Calculated properties

Calculations on hexagonal Al₂MgTe₄ [P6₃mc, No. 186] with rev-vdW-DF2 yield a volume per atom of 31 A^3/atom.